Computed values

MgPt2Ga (space group P63/mmc), (10-10) surface, 11.0 Å film / hybrid DFT (HSE06) / work function 4.4 eV
Ni2InSn2, (100)-cut slab, approximately 9 Å in thickness, {100}-oriented with respect to the parent tetragonal axes / v2-sregTM / work function 4.4 eV
Ti2WNi(110) slab (space group P4/mmm), film thickness 10.9 Å / hybrid DFT (HSE06) / work function 4.4 eV
Y4Ga2N, (001)-cut slab, film thickness ~15 Å, plane indexed on the ordered lattice, In replacing the outermost Y atoms / DFT (PBEsol) / work function 3.6 eV
ZrIn3, (100)-cut slab, roughly 11 angstroms thick / WC / work function 4.2 eV
SrAgCu (space group I-4m2), (100) surface, 4.3 Å film / DFT (PBEsol) / work function 3.3 eV
CoPt2O6 (space group P-31m), (10-10) surface, 13.2 Å film / DFT (r2SCAN) / work function 5.6 eV
NbPd, (100)-cut slab, film thickness ~9 Å, plane indexed on the ordered lattice, Hf replacing the outermost Nb atoms / hybrid DFT (HSE06) / work function 4.1 eV
ScZr2Au6 (space group C2/m), (010) surface, 23.0 Å film / r²SCAN+SOC / work function 4.5 eV
Ag6Al(11-20) slab (space group R-3), film thickness 3.8 Å / DFT (r2SCAN) / work function 4.3 eV
elemental gallium-III(110) slab, film thickness 9.9 Å / HSE12s / work function 4.3 eV; vs lab value: Ga (Cmce): work function 4.36 eV
HfTaVC2 (space group R3m), (11-20) surface, 9.3 Å film / vdW-DF3-opt1 / work function 3.6 eV